Relaxed structures from a DFT study of Ag on Al's site in Al4Sb3As (P-43m)

They can include metastable forms and reference structures, such as a clean host or a free molecule. Learned potentials proposed many of the starting structures, and made any amorphous part.

A periodic cell (Al4Sb3As), relaxed in HSE06:
{"group": "P2", "cell": {"a": 6.035, "b": 6.035, "c": 6.035, "beta": 90.0}, "sites": [["Al", "2e", 0.2595, 0.7596, 0.2596], ["Al", "2e", 0.2598, 0.2404, 0.7404], ["As", "1d", 0.5, 0.9999, 0.5], ["Sb", "1a", 0, 0.0001, 0], ["Sb", "1b", 0, 0.4999, 0.5], ["Sb", "1c", 0.5, 0.5, 0]]}

The host's own cell (Al4Sb3As), relaxed in HSE06 with the lattice held:
{"group": "P-43m", "cell": {"a": 6.035}, "sites": [["Al", "4e", 0.2403, 0.2403, 0.2403], ["As", "1a", 0, 0, 0], ["Sb", "3c", 0, 0.5, 0.5]]}

A periodic cell (1 Ag, 23 Al, 6 As and 18 Sb atoms, charge +2), relaxed in HSE06:
48
Lattice="-6.0351 -6.0351 6.0351 -6.0351 6.0351 6.0351 -6.0351 0 -12.0703" pbc="T T T"
Sb -9.082 -0.068 -8.994
Al -7.523 1.396 -7.467
Al -10.695 -1.512 -7.385
Sb -8.899 -2.992 -5.951
As -12.062 0.039 -6.011
As -6.018 0.058 -6.027
Sb -9.065 3.065 -6.046
Ag -10.682 -4.698 -4.736
Al -10.592 1.463 -4.559
Al -4.59 1.517 -4.581
Al -7.373 -1.387 -4.517
Sb -12.128 -2.953 -2.957
Sb -9.007 0.028 -3.015
Sb -3.075 0.011 -3.048
Sb -12.061 3.056 -3.014
Sb -15.048 -0.042 -2.944
Al -10.661 4.683 -1.486
Al -10.505 -1.449 -1.44
Al -4.56 -1.433 -1.416
Al -13.431 1.404 -1.428
Al -7.46 1.478 -1.436
Sb -9.033 3.1 -0.055
Sb -8.996 -3.017 0.031
As -0.216 -0.063 -0.044
As -11.972 0.006 -0.005
As -6.027 0.011 0.011
Al -13.475 -1.411 1.368
Al -10.551 1.492 1.443
Al -7.431 -1.44 1.476
Al -4.606 1.438 1.499
Al -7.494 4.626 1.456
Sb -12.088 -2.952 3.027
Sb -9.016 0.005 3.015
Sb -14.97 0.121 3.03
Sb -11.994 3.034 3.032
Sb -6.067 3.03 3.01
Sb -6.025 -3.076 3.061
Al -7.576 -4.597 4.555
Al -10.61 -1.416 4.591
Al -7.484 1.464 4.591
Al -4.66 4.606 4.616
Al -13.397 1.514 4.655
Sb -9.089 -3.026 6.043
As -12.042 -0.005 6.071
Sb -9.085 2.968 6.05
Al -7.483 -1.448 7.4
Al -10.596 1.414 7.511
Al -7.566 4.521 7.494

A periodic cell (1 Ag, 23 Al, 6 As and 18 Sb atoms, charge +1, net moment 1 μB), relaxed in HSE06:
48
Lattice="-6.0351 -6.0351 6.0351 -6.0351 6.0351 6.0351 -6.0351 0 -12.0703" pbc="T T T"
Sb -9.064 -0.052 -9.018
Al -10.664 -1.509 -7.42
Al -7.536 1.423 -7.447
Sb -8.931 -3.046 -6.014
As -12.058 0.005 -6.012
As -6.056 0.031 -6.017
Sb -9.082 3.066 -6.037
Ag -10.682 -4.739 -4.661
Al -13.478 -1.502 -4.618
Al -10.604 1.459 -4.571
Al -4.613 1.498 -4.592
Al -7.437 -1.441 -4.539
Sb -3.077 0.005 -3.069
Sb -15.041 -0.055 -2.994
Sb -9.035 0.008 -3.017
Sb -12.071 3.062 -3.041
Sb -12.067 -3.025 -2.92
Al -13.446 1.406 -1.472
Al -7.473 1.47 -1.46
Al -10.677 4.67 -1.476
Al -10.548 -1.45 -1.421
Al -4.566 -1.436 -1.436
As -0.14 -0.045 -0.124
Sb -9.04 3.087 -0.057
Sb -9.013 -3.006 0.045
As -12 0.02 -0.004
As -6.033 0.009 -0.011
Al -1.484 -1.453 1.41
Al -13.512 -1.387 1.389
Al -10.571 1.491 1.443
Al -7.486 4.605 1.45
Al -7.444 -1.431 1.473
Al -4.593 1.426 1.462
Sb -12.096 -2.951 3.017
Sb -6.027 -3.049 3.031
Sb -9.029 0.015 3.019
Sb -12.019 3.025 3.032
Sb -6.052 2.999 2.99
Sb -14.976 0.114 3.092
Al -7.557 -4.606 4.52
Al -10.599 -1.434 4.597
Al -7.475 1.455 4.598
Al -4.645 4.586 4.562
Al -13.404 1.513 4.688
Sb -9.055 -3.042 6.033
Sb -9.069 2.992 6.041
As -12.025 -0.005 6.079
Al -10.573 1.43 7.519

A periodic cell (1 Ag, 23 Al, 6 As and 18 Sb atoms, net moment 2 μB), relaxed in HSE06:
48
Lattice="-6.0351 -6.0351 6.0351 -6.0351 6.0351 6.0351 -6.0351 0 -12.0703" pbc="T T T"
Sb -9.039 -0.027 -9.054
Al -10.638 -1.456 -7.458
Al -7.479 1.449 -7.499
Sb -9.056 3.035 -6.052
Sb -8.999 -2.964 -5.998
As -12.065 0.019 -6.028
As -6.031 0.031 -6.041
Ag -10.704 -4.677 -4.678
Al -13.494 -1.457 -4.601
Al -7.445 -1.409 -4.564
Al -10.61 1.47 -4.577
Al -4.592 1.482 -4.599
Sb -3.057 -0.001 -3.058
Sb -12.028 -2.96 -2.968
Sb -6.025 -3.011 -3.008
Sb -15.073 -0.031 -2.987
Sb -9.039 0.022 -3.012
Sb -12.089 3.034 -3.022
Al -10.647 4.616 -1.466
Al -4.578 -1.451 -1.449
Al -10.581 -1.41 -1.41
Al -13.514 1.446 -1.428
Al -7.475 1.468 -1.448
Sb -9.025 -3.003 0.019
As -12.051 0.026 0.02
As -6.031 -0.004 -0.01
Sb -9.058 3.04 -0.021
Al -13.528 -1.421 1.43
Al -4.576 1.427 1.438
Al -7.492 4.583 1.446
Al -7.456 -1.449 1.468
Al -10.603 1.473 1.464
Sb -12.076 -2.987 3.018
Sb -6.032 -3.041 3.041
Sb -9.043 -0.002 3.02
Sb -6.045 2.979 2.974
Sb -15.037 0.046 3.067
Al -7.514 -4.637 4.556
Al -10.605 -1.45 4.599
Al -13.47 1.463 4.635
Al -7.486 1.454 4.584
Al -4.638 4.55 4.558
As -6.142 5.93 5.933
Sb -9.034 -3.038 6.03
Sb -9.09 2.975 6.033
As -12.051 -0.012 6.063
Al -7.516 4.549 7.436
Al -10.609 1.424 7.514

A periodic cell (1 Ag, 23 Al, 6 As and 18 Sb atoms, charge -2), relaxed in HSE06 with forces of up to 0.10 eV/Å left:
48
Lattice="-6.0351 -6.0351 6.0351 -6.0351 6.0351 6.0351 -6.0351 0 -12.0703" pbc="T T T"
Al -10.548 -1.436 -7.479
Al -7.462 1.523 -7.516
As -6.019 0.031 -6.065
Sb -9.05 -2.988 -6.008
As -12.06 -0.004 -6.031
Sb -9.057 3.026 -6.026
Ag -10.669 -4.64 -4.631
Al -7.481 -1.427 -4.64
Al -10.614 1.463 -4.581
Al -4.572 1.455 -4.619
Al -13.5 -1.442 -4.519
Sb -12.032 -2.985 -3.008
Sb -6.065 -3.004 -3.008
Sb -15.092 0.019 -2.984
Sb -9.051 -0.006 -3.017
Sb -3.027 0.001 -3.049
Sb -12.063 3.026 -3.027
Al -4.577 -1.465 -1.466
Al -7.489 1.449 -1.46
Al -10.579 4.598 -1.469
Al -10.67 -1.421 -1.436
Al -13.536 1.522 -1.418
Sb -9.041 -2.995 -0.016
As -12.09 0.032 0.037
As -6.029 -0.009 -0.015
Sb -9.067 2.992 0.015
Al -4.559 1.438 1.417
Al -7.478 -1.456 1.459
Al -13.543 -1.432 1.502
Al -10.639 1.456 1.485
Al -7.486 4.555 1.452
Sb -12.05 -3.032 3.011
Sb -6.027 -3.002 3.044
Sb -15.076 0.013 3.042
Sb -9.055 -0.003 3.03
Sb -2.987 0.023 2.989
Sb -6.018 2.976 2.989
Al -7.478 -4.63 4.576
Al -10.608 -1.47 4.601
Al -13.525 1.405 4.591
Al -7.475 1.443 4.595
Al -4.617 4.57 4.579
Sb -9.013 -3.013 6.038
Sb -9.08 2.985 6.043
As -6.101 5.955 5.956
As -12.058 -0.014 6.061
Al -7.482 4.574 7.441
Al -10.631 1.437 7.521

A periodic cell (1 Ag, 23 Al, 6 As and 18 Sb atoms, charge -1, net moment 1 μB), relaxed in HSE06:
48
Lattice="-6.0351 -6.0351 6.0351 -6.0351 6.0351 6.0351 -6.0351 0 -12.0703" pbc="T T T"
Sb -9.04 -0.008 -9.056
Al -7.513 1.497 -7.476
Al -10.563 -1.486 -7.444
Sb -8.972 -3.049 -6.012
As -12.053 -0.023 -6.022
As -6.053 0.041 -6.037
Sb -9.092 3.043 -6.026
Ag -10.69 -4.653 -4.653
Al -7.472 -1.443 -4.608
Al -10.614 1.45 -4.58
Al -4.596 1.478 -4.607
Al -13.47 -1.49 -4.533
Sb -3.05 0.004 -3.06
Sb -12.068 3.041 -3.058
Sb -6.032 -2.998 -3.007
Sb -15.069 -0.014 -3.001
Sb -9.05 -0.013 -3.016
Sb -12.041 -3.039 -2.94
Al -4.569 -1.455 -1.451
Al -13.49 1.482 -1.465
Al -7.492 1.456 -1.465
Al -10.66 4.635 -1.473
Al -10.639 -1.44 -1.429
Sb -9.034 -2.987 0.017
As -12.053 0.037 0.012
As -6.033 -0.002 -0.018
Sb -9.069 3.042 -0.03
Al -13.538 -1.406 1.428
Al -4.565 1.426 1.425
Al -7.492 4.571 1.447
Al -7.456 -1.447 1.471
Al -10.616 1.476 1.463
Sb -12.085 -2.989 3.009
Sb -6.018 -3.023 3.044
Sb -9.047 0.005 3.021
Sb -6.032 2.974 2.977
Sb -15.033 0.044 3.073
Al -7.5 -4.629 4.556
Al -10.603 -1.46 4.598
Al -7.466 1.435 4.597
Al -13.479 1.471 4.635
Al -4.634 4.573 4.554
As -6.125 5.949 5.928
Sb -9.019 -3.025 6.035
Sb -9.075 2.975 6.039
As -12.054 -0.014 6.059
Al -7.503 4.581 7.427
Al -10.613 1.426 7.516

A periodic cell (1 Ag, 23 Al, 6 As and 18 Sb atoms), relaxed in HSE06:
48
Lattice="-6.0351 -6.0351 6.0351 -6.0351 6.0351 6.0351 -6.0351 0 -12.0703" pbc="T T T"
Sb -9.062 -0.035 -9.026
Al -10.589 -1.54 -7.419
Al -7.569 1.459 -7.423
Sb -8.915 -3.134 -6.039
As -12.042 -0.046 -6.01
As -6.079 0.026 -6.017
Sb -9.111 3.078 -6.009
Ag -10.672 -4.72 -4.641
Al -13.449 -1.55 -4.56
Al -7.466 -1.489 -4.583
Al -10.608 1.438 -4.58
Al -4.622 1.488 -4.605
Sb -3.072 0.006 -3.078
Sb -12.042 3.073 -3.078
Sb -15.028 -0.049 -3.014
Sb -9.047 -0.032 -3.027
Sb -12.063 -3.122 -2.894
Al -13.421 1.436 -1.516
Al -7.49 1.457 -1.481
Al -10.671 4.684 -1.482
Al -10.596 -1.487 -1.437
Al -4.557 -1.444 -1.443
As -0.126 -0.017 -0.145
Sb -9.053 3.076 -0.063
Sb -9.019 -2.995 0.045
As -12.008 0.023 -0.018
As -6.032 0.011 -0.023
Al -13.533 -1.358 1.402
Al -1.462 -1.417 1.397
Al -4.58 1.426 1.448
Al -10.583 1.484 1.44
Al -7.487 4.588 1.445
Al -7.443 -1.428 1.472
Sb -12.107 -2.955 3.002
Sb -6.013 -3.031 3.025
Sb -9.03 0.019 3.022
Sb -12.026 3.029 3.031
Sb -6.04 2.994 2.993
Sb -14.99 0.139 3.104
Al -7.548 -4.593 4.504
Al -10.6 -1.445 4.592
Al -7.454 1.435 4.611
Al -4.638 4.607 4.556
Al -13.41 1.517 4.692
Sb -9.042 -3.035 6.03
Sb -9.049 2.997 6.044
As -12.025 -0.008 6.075
Al -10.568 1.431 7.519

A periodic cell (Al4Sb3As), relaxed in DD-RSH-CAM:
{"group": "P2", "cell": {"a": 6.035, "b": 6.035, "c": 6.035, "beta": 90.0}, "sites": [["Al", "2e", 0.2596, 0.7598, 0.2597], ["Al", "2e", 0.2599, 0.2403, 0.7403], ["As", "1d", 0.5, 0.9999, 0.5], ["Sb", "1a", 0, 0.0002, 0], ["Sb", "1b", 0, 0.4999, 0.5], ["Sb", "1c", 0.5, 0.5, 0]]}

The host's own cell (Al4Sb3As), relaxed in DD-RSH-CAM with the lattice held:
{"group": "P-43m", "cell": {"a": 6.035}, "sites": [["Al", "4e", 0.2403, 0.2403, 0.2403], ["As", "1a", 0, 0, 0], ["Sb", "3c", 0, 0.5, 0.5]]}

A periodic cell (1 Ag, 23 Al, 6 As and 18 Sb atoms, charge +2), relaxed in DD-RSH-CAM:
48
Lattice="-6.0351 -6.0351 6.0351 -6.0351 6.0351 6.0351 -6.0351 0 -12.0703" pbc="T T T"
Sb -9.084 -0.067 -8.994
Al -7.529 1.397 -7.462
Al -10.691 -1.516 -7.383
Sb -8.882 -2.99 -5.969
As -12.057 0.035 -6.009
As -6.016 0.062 -6.027
Sb -9.07 3.067 -6.044
Ag -10.685 -4.682 -4.728
Al -10.591 1.462 -4.56
Al -4.593 1.519 -4.583
Al -7.372 -1.386 -4.526
Sb -9.009 0.023 -3.017
Sb -3.076 0.012 -3.049
Sb -12.053 3.057 -3.017
Sb -12.153 -2.943 -2.94
Sb -15.048 -0.041 -2.943
Al -10.659 4.689 -1.486
Al -10.512 -1.45 -1.439
Al -4.562 -1.436 -1.417
Al -13.423 1.405 -1.433
Al -7.46 1.473 -1.437
As -0.225 -0.067 -0.052
Sb -9.034 3.096 -0.054
Sb -8.995 -3.019 0.03
As -11.971 0.008 -0.003
As -6.024 0.01 0.009
Al -13.475 -1.409 1.369
Al -10.555 1.491 1.443
Al -7.429 -1.439 1.473
Al -4.605 1.437 1.496
Al -7.494 4.628 1.454
Sb -12.088 -2.953 3.028
Sb -9.014 0.005 3.014
Sb -14.962 0.106 3.037
Sb -11.998 3.033 3.031
Sb -6.069 3.026 3.009
Sb -6.023 -3.076 3.06
Al -7.576 -4.596 4.554
Al -10.61 -1.415 4.592
Al -7.48 1.46 4.598
Al -4.665 4.613 4.618
Al -13.396 1.51 4.655
Sb -9.089 -3.024 6.042
As -12.04 -0.006 6.072
Sb -9.083 2.966 6.052
Al -7.483 -1.448 7.402
Al -10.597 1.413 7.511
Al -7.564 4.524 7.495

A periodic cell (1 Ag, 23 Al, 6 As and 18 Sb atoms, charge +1, net moment 1 μB), relaxed in DD-RSH-CAM:
48
Lattice="-6.0351 -6.0351 6.0351 -6.0351 6.0351 6.0351 -6.0351 0 -12.0703" pbc="T T T"
Sb -9.063 -0.052 -9.019
Al -10.665 -1.507 -7.419
Al -7.538 1.423 -7.445
Sb -8.924 -3.038 -6.024
As -12.058 0.007 -6.012
As -6.056 0.033 -6.018
Sb -9.085 3.068 -6.037
Ag -10.68 -4.737 -4.658
Al -13.477 -1.501 -4.619
Al -10.604 1.458 -4.571
Al -4.615 1.5 -4.594
Al -7.434 -1.44 -4.541
Sb -3.08 0.005 -3.072
Sb -15.041 -0.057 -2.992
Sb -9.034 0.006 -3.017
Sb -12.071 3.063 -3.043
Sb -12.075 -3.018 -2.912
Al -13.443 1.405 -1.472
Al -7.473 1.469 -1.46
Al -10.678 4.67 -1.474
Al -10.55 -1.449 -1.418
Al -4.567 -1.435 -1.435
As -0.143 -0.048 -0.128
Sb -9.039 3.086 -0.056
Sb -9.012 -3.006 0.044
As -11.999 0.021 -0.003
As -6.034 0.009 -0.012
Al -1.484 -1.453 1.406
Al -13.511 -1.387 1.388
Al -10.572 1.491 1.443
Al -7.486 4.607 1.449
Al -7.443 -1.431 1.473
Al -4.593 1.424 1.46
Sb -12.096 -2.95 3.019
Sb -6.028 -3.05 3.032
Sb -9.029 0.016 3.019
Sb -12.02 3.025 3.032
Sb -6.053 2.997 2.987
Sb -14.968 0.103 3.101
Al -7.558 -4.609 4.518
Al -10.6 -1.433 4.598
Al -7.474 1.455 4.599
Al -4.649 4.585 4.561
Al -13.401 1.512 4.69
Sb -9.054 -3.042 6.032
Sb -9.071 2.99 6.041
As -12.024 -0.006 6.081
Al -10.574 1.428 7.521

A periodic cell (1 Ag, 23 Al, 6 As and 18 Sb atoms, net moment 2 μB), relaxed in DD-RSH-CAM:
48
Lattice="-6.0351 -6.0351 6.0351 -6.0351 6.0351 6.0351 -6.0351 0 -12.0703" pbc="T T T"
Sb -9.038 -0.028 -9.055
Al -10.64 -1.454 -7.459
Al -7.48 1.449 -7.497
Sb -9.057 3.036 -6.053
Sb -8.992 -2.957 -6.005
As -12.065 0.02 -6.028
As -6.03 0.033 -6.042
Ag -10.704 -4.676 -4.678
Al -13.494 -1.455 -4.603
Al -7.442 -1.406 -4.565
Al -10.611 1.469 -4.578
Al -4.593 1.483 -4.601
Sb -3.06 -0.001 -3.061
Sb -12.035 -2.952 -2.961
Sb -6.025 -3.011 -3.007
Sb -15.073 -0.032 -2.984
Sb -9.039 0.022 -3.012
Sb -12.089 3.034 -3.023
Al -10.648 4.616 -1.464
Al -4.578 -1.45 -1.448
Al -10.582 -1.407 -1.406
Al -13.511 1.446 -1.428
Al -7.474 1.467 -1.447
Sb -9.024 -3.003 0.018
As -12.051 0.028 0.022
As -6.032 -0.004 -0.011
Sb -9.057 3.04 -0.02
Al -13.526 -1.421 1.429
Al -4.576 1.425 1.435
Al -7.492 4.584 1.446
Al -7.455 -1.448 1.467
Al -10.603 1.473 1.464
Sb -12.076 -2.987 3.019
Sb -6.033 -3.042 3.042
Sb -9.042 -0.002 3.02
Sb -6.045 2.976 2.971
Sb -15.03 0.039 3.075
Al -7.515 -4.641 4.555
Al -10.605 -1.449 4.6
Al -13.466 1.462 4.638
Al -7.485 1.454 4.585
Al -4.642 4.548 4.556
As -6.146 5.926 5.929
Sb -9.033 -3.038 6.028
Sb -9.093 2.972 6.033
As -12.049 -0.013 6.065
Al -7.517 4.547 7.433
Al -10.61 1.422 7.516

A periodic cell (1 Ag, 23 Al, 6 As and 18 Sb atoms, charge -2), relaxed in DD-RSH-CAM:
48
Lattice="-6.0351 -6.0351 6.0351 -6.0351 6.0351 6.0351 -6.0351 0 -12.0703" pbc="T T T"
Al -10.545 -1.432 -7.478
Al -7.464 1.527 -7.511
As -6.017 0.035 -6.07
Sb -9.038 -2.975 -6.011
As -12.058 -0.009 -6.03
Sb -9.059 3.031 -6.022
Ag -10.676 -4.646 -4.639
Al -7.473 -1.419 -4.643
Al -10.617 1.463 -4.584
Al -4.573 1.455 -4.625
Al -13.5 -1.438 -4.518
Sb -3.033 -0.004 -3.054
Sb -12.036 -2.973 -2.997
Sb -6.069 -3.003 -3.011
Sb -15.093 0.022 -2.981
Sb -9.054 -0.01 -3.019
Sb -12.059 3.031 -3.028
Sb -6.011 2.998 -3.023
Al -4.582 -1.466 -1.464
Al -7.489 1.446 -1.459
Al -10.576 4.596 -1.461
Al -10.672 -1.414 -1.427
Al -13.531 1.526 -1.418
Sb -9.041 -2.995 -0.02
As -12.092 0.037 0.041
As -6.03 -0.009 -0.015
Sb -9.068 2.985 0.019
Al -4.56 1.438 1.411
Al -7.485 4.557 1.448
Al -7.476 -1.458 1.455
Al -13.536 -1.433 1.503
Al -10.64 1.453 1.489
Sb -6.028 -2.999 3.048
Sb -9.049 -0.007 3.031
Sb -2.985 0.025 2.985
Sb -6.022 2.972 2.984
Sb -15.064 0.007 3.052
Al -7.484 -4.634 4.571
Al -10.61 -1.468 4.602
Al -13.517 1.405 4.598
Al -7.471 1.441 4.599
Al -4.623 4.565 4.574
As -6.117 5.941 5.941
Sb -9.01 -3.011 6.037
Sb -9.084 2.979 6.041
As -12.054 -0.014 6.065
Al -7.487 4.568 7.435
Al -10.635 1.438 7.523

A periodic cell (1 Ag, 23 Al, 6 As and 18 Sb atoms, charge -1, net moment 1 μB), relaxed in DD-RSH-CAM:
48
Lattice="-6.0351 -6.0351 6.0351 -6.0351 6.0351 6.0351 -6.0351 0 -12.0703" pbc="T T T"
Sb -9.039 -0.007 -9.058
Al -7.514 1.498 -7.474
Al -10.564 -1.483 -7.444
Sb -8.968 -3.043 -6.015
As -12.054 -0.023 -6.022
As -6.052 0.043 -6.038
Sb -9.094 3.044 -6.026
Ag -10.691 -4.659 -4.655
Al -7.468 -1.439 -4.609
Al -10.615 1.449 -4.581
Al -4.597 1.479 -4.609
Al -13.47 -1.489 -4.533
Sb -3.053 0.004 -3.063
Sb -12.068 3.042 -3.059
Sb -6.032 -2.997 -3.006
Sb -15.069 -0.014 -3
Sb -9.05 -0.014 -3.016
Sb -12.042 -3.033 -2.935
Al -4.569 -1.454 -1.451
Al -13.488 1.482 -1.465
Al -7.492 1.455 -1.465
Al -10.662 4.635 -1.471
Al -10.639 -1.436 -1.425
Sb -9.033 -2.986 0.017
As -12.054 0.039 0.014
As -6.034 -0.002 -0.019
Sb -9.069 3.042 -0.029
Al -13.536 -1.406 1.427
Al -4.565 1.425 1.422
Al -7.492 4.571 1.446
Al -7.455 -1.445 1.471
Al -10.617 1.476 1.464
Sb -12.085 -2.988 3.01
Sb -6.018 -3.022 3.045
Sb -9.047 0.006 3.021
Sb -6.033 2.97 2.974
Sb -15.025 0.037 3.082
Al -7.503 -4.631 4.553
Al -10.604 -1.459 4.598
Al -7.465 1.435 4.598
Al -13.475 1.471 4.64
Al -4.637 4.57 4.55
As -6.132 5.943 5.921
Sb -9.018 -3.024 6.034
Sb -9.078 2.973 6.039
As -12.053 -0.015 6.061
Al -7.506 4.579 7.424
Al -10.614 1.425 7.518

A periodic cell (1 Ag, 23 Al, 6 As and 18 Sb atoms), relaxed in DD-RSH-CAM:
48
Lattice="-6.0351 -6.0351 6.0351 -6.0351 6.0351 6.0351 -6.0351 0 -12.0703" pbc="T T T"
Sb -9.062 -0.035 -9.027
Al -10.59 -1.537 -7.419
Al -7.57 1.458 -7.42
Sb -8.908 -3.126 -6.045
As -12.043 -0.045 -6.01
As -6.078 0.028 -6.017
Sb -9.114 3.079 -6.008
Ag -10.672 -4.724 -4.642
Al -13.448 -1.549 -4.561
Al -7.463 -1.486 -4.584
Al -10.608 1.436 -4.581
Al -4.624 1.49 -4.607
Sb -3.075 0.006 -3.08
Sb -12.041 3.074 -3.08
Sb -15.028 -0.05 -3.013
Sb -9.047 -0.032 -3.027
Sb -12.068 -3.114 -2.887
Al -13.418 1.435 -1.517
Al -7.489 1.456 -1.48
Al -10.672 4.684 -1.479
Al -10.596 -1.484 -1.433
Al -4.558 -1.443 -1.442
As -0.132 -0.024 -0.151
Sb -9.051 3.075 -0.063
Sb -9.017 -2.994 0.046
As -12.007 0.024 -0.017
As -6.032 0.012 -0.024
Al -13.532 -1.358 1.401
Al -1.464 -1.419 1.394
Al -4.58 1.425 1.445
Al -10.583 1.485 1.44
Al -7.487 4.589 1.444
Al -7.442 -1.427 1.472
Sb -12.107 -2.954 3.003
Sb -6.014 -3.031 3.025
Sb -9.03 0.021 3.022
Sb -12.025 3.029 3.032
Sb -6.042 2.991 2.989
Sb -14.983 0.13 3.112
Al -7.55 -4.596 4.502
Al -10.6 -1.444 4.592
Al -7.453 1.435 4.613
Al -4.642 4.604 4.553
Al -13.406 1.516 4.695
Sb -9.042 -3.034 6.029
Sb -9.052 2.994 6.044
As -12.023 -0.009 6.077
Al -10.569 1.43 7.521
